{"formula": "gas-phase dissociation SnMe2Br → SnMe2 + Br", "xc": "r²SCAN-D4//ωB97X-D3(BJ)", "remark": "not checked against measurements", "ΔE_diss(0 K) [eV]": 2.67}
{"formula": "gas-phase dissociation GeCl2(NCMe) → GeCl(NCMe) + Cl", "case": "NCMe: acetonitrile", "xc": "ωB97M-V//ωB97X-D3(BJ)", "remark": "not checked against measurements", "ΔE_diss(0 K) [eV]": 4.07}
{"formula": "RuO₂F + O channel of gas-phase RuO₃F dissociation", "xc": "PBE0-D3(BJ)//ωB97X-D3(BJ)", "remark": "not checked against measurements", "ΔE_diss(0 K) [eV]": 3.20}
{"formula": "gas-phase dissociation GaMe(AsH3) → Ga(AsH3) + CH3", "xc": "r²SCAN-D4//ωB97X-D3(BJ)", "remark": "not checked against measurements", "ΔE_diss(0 K) [eV]": 2.33}
{"formula": "Sn(OH) + F channel of gas-phase SnF(OH) dissociation", "xc": "r²SCAN-D4//ωB97X-D3(BJ)", "remark": "not checked against measurements", "ΔE_diss(0 K) [eV]": 5.34}
{"formula": "dissociation of gaseous Sb(SH)₂ into Sb(SH) and SH", "xc": "B2GP-PLYP-D3(BJ)//ωB97X-D3(BJ)", "remark": "not checked against measurements", "ΔE_diss(0 K) [eV]": 2.43}
{"formula": "SeF₂ + O channel of gas-phase SeOF₂ dissociation", "xc": "B2GP-PLYP-D3(BJ)//ωB97X-D3(BJ)", "remark": "not checked against measurements", "ΔE_diss(0 K) [eV]": 4.48}
{"formula": "SeOF₂ + F channel of gas-phase SeOF₃ dissociation", "xc": "ωB97M-V//ωB97X-D3(BJ)", "remark": "not checked against measurements", "ΔE_diss(0 K) [eV]": 0.84}
{"formula": "AsH₂ + I channel of gas-phase AsH₂I dissociation", "xc": "B2GP-PLYP-D3(BJ)//ωB97X-D3(BJ)", "remark": "not checked against measurements", "ΔE_diss(0 K) [eV]": 2.02}
{"formula": "NCl → N + Cl (gas phase)", "xc": "PBE0-D3(BJ)//ωB97X-D3(BJ)", "remark": "not checked against measurements", "ΔE_diss(0 K) [eV]": 3.00}
{"formula": "YFCl + Cl channel of gas-phase YFCl₂ dissociation", "xc": "r²SCAN-D4//ωB97X-D3(BJ)", "remark": "not checked against measurements", "ΔE_diss(0 K) [eV]": 5.29}
{"formula": "FeBr → Fe + Br (gas phase)", "xc": "B2GP-PLYP-D3(BJ)//ωB97X-D3(BJ)", "remark": "not checked against measurements; includes a large, rough spin-orbit shift; a ground state's spin is unsure", "ΔE_diss(0 K) [eV]": 2.81}
{"formula": "the gas-phase dissociation YH2(OH) → YH2 + OH", "xc": "PBE0-D3(BJ)//ωB97X-D3(BJ)", "remark": "not checked against measurements", "ΔE_diss(0 K) [eV]": 5.43}
{"formula": "gas-phase dissociation InCpMe2 → InCpMe + CH3", "xc": "r²SCAN-D4//ωB97X-D3(BJ)", "remark": "not checked against measurements", "ΔE_diss(0 K) [eV]": 2.22}
{"formula": "gas-phase dissociation SiMe(CF3) → SiMe + CF3", "xc": "PBE0-D3(BJ)//ωB97X-D3(BJ)", "remark": "not checked against measurements", "ΔE_diss(0 K) [eV]": 2.94}
{"formula": "unimolecular gas-phase decomposition of Pt(PF₃) to Pt + PF₃", "xc": "PBE0-D3(BJ)//ωB97X-D3(BJ)", "remark": "not checked against measurements; includes a large, rough spin-orbit shift; a ground state's spin is unsure", "ΔE_diss(0 K) [eV]": 2.89}